| crystal | space group | system | theory | remark | result |
|---|---|---|---|---|---|
| tetragonal CaCu6As2 | P4/mmm | neutral B_i center, calculated in a cell of 36 atoms | hybrid DFT (HSE06) | - | electronic density of states near the Fermi level (within about 0.4 eV) 0.216 states/eV per atom |
| tetragonal Zr3TiPt4Pd8 | I4/mmm | - | hybrid DFT (HSE06) | - | calculated bandgap energy 0.0 eV |
| rhombohedral Sc4Rh2PtGa | R-3m | neutral Vac_Ga center, calculated in a cell of 32 atoms | hybrid DFT (HSE06) | - | electronic density of states near the Fermi level (within about 0.4 eV) 0.400 states/eV per atom |
| hexagonal Y3Ir2In4 | P-6 | - | DFT-PBEsol | - | electronic density of states near the Fermi level (within about 0.4 eV) 0.562 states/eV per atom |
| monoclinic Sc2Hf3NbN6 | C2/m | S_N center (site 1 of 2), substituted fraction x = 1/18 | DFT-PBEsol | - | substitution energy 2.5 eV |
| Hf2ZrTi5N8 | R3m | - | PET-OMAD-S (machine-learned potential) | - | elastic tensor component C44 188.2 GPa; Poisson's ratio ν_H in the Hill approximation 0.254 |
| orthorhombic In2NAs | Pmc2_1 | neutral Vac_In center (site 1 of 2), 32-site supercell, all Δμ = 0 relative to the elemental phases | r²SCAN+SOC | - | defect formation enthalpy ΔH_f 3.8 eV |
| tetragonal Ti4CuAl3 | P4/mmm | Ge_Al center (site 2 of 2), substituted fraction x = 1/12 | PET-OMat-S (machine-learned potential) | - | substitution energy -0.2 eV |
| NbMo3SSe7 | P3m1 | neutral Cu interstitial, 36-atom cell, from the pure elements | N12 | doubtful: it includes the strain energy of another functional's geometry | defect formation enthalpy ΔH_f 0.3 eV |
| monoclinic Ba6O5F | C2/m | S_O center (site 3 of 3), substituted fraction x = 1/15 | DFT-PBEsol | - | electronic density of states near the Fermi level (within about 0.4 eV) 0.185 states/eV per atom |
| thallium(III) oxychloride | - | I_Cl center in a sheet, substituted fraction x = 1/8 | r²SCAN+rVV10 | - | substitution energy 0.4 eV |
| orthorhombic SnSi4 | Imm2 | Pb_Sn center, substituted fraction x = 1/10 | hybrid DFT (HSE06) | - | calculated width of the largest electronic gap close to E_F 0.492 eV; calculated occupied-unoccupied gap 0.492 eV |
| orthorhombic Rh3In | Pmmn | - | PET-MAD-S 1.6 (machine-learned potential) | - | volume 15 Å^3/atom |
| PtPd6Ag2 | C2/m | (100) surface, 4.1 Å film | DFT-PBEsol | - | electronic density of states near the Fermi level (within about 0.2 eV) 2.090 states/eV per atom |
| cubic ScNi2Sb | Fm-3m | (110) face, 6.5 Å thick film | DFT (LDA) | - | surface energy 1.4 J m⁻² |
| hexagonal SrAu3Ag2 | P6/mmm | neutral Vac_Au center, 36-site supercell, all Δμ = 0 relative to the elemental phases | DFT (r2SCAN) | doubtful | defect formation enthalpy ΔH_f 1.0 eV |
| Pd7Au | Fm-3m | Ni substituting for Pd (next to 2 Au and 10 Pd), 1 in 28 | DFT-PBEsol | - | electronic density of states near the Fermi level (within about 0.4 eV) 1.519 states/eV per atom; spin polarization near the Fermi level -14.86 %; largest atomic spin magnetic moment 0.975 μB |
| CaO2 | Immm | (001) surface, 11.4 Å film | hybrid DFT (HSE06) | - | calculated minimum direct band gap 4.083 eV |
| monoclinic In2Ga3P4As | Cm | neutral Vac_In center (next to 3 As and 1 P), 30-site supercell, all Δμ = 0 relative to the elemental phases | vdW-DF3-opt1 | doubtful: it includes the strain energy of another functional's geometry | defect formation enthalpy ΔH_f 2.2 eV |
| 1T-hafnium(IV) sulfide | - | - | rev-vdW-DF2 | - | formation energy -1.7 eV atom⁻¹ |
| tetragonal Fe2PdB2 | P4/mbm | - | revTPSS | - | electronic density of states near the Fermi level (within about 0.4 eV) 0.638 states/eV per atom; spin polarization near the Fermi level -31.65 %; largest atomic spin magnetic moment 2.172 μB |
| LiLuTe2 | R-3m | (11-20) surface, 18.9 Å film | hybrid DFT (HSE06) | - | calculated bandgap energy 1.8 eV |
| rhombohedral CaMgAu2 | R-3m | (11-20) face, 11.6 Å thick film | HSEsol | - | calculated bandgap energy 0.0 eV |
| hexagonal SrMgZn | P-6m2 | - | DFT (r2SCAN) | - | electronic density of states near the Fermi level (within about 0.2 eV) 0.808 states/eV per atom; average band velocity magnitude at E_F 5.765 10⁵ m/s; modulus of rigidity (Hill average) 12.64 GPa; Young's modulus E in the Hill approximation 33.01 GPa; elastic tensor component C11 49.59 GPa; elastic tensor component C12 27.86 GPa |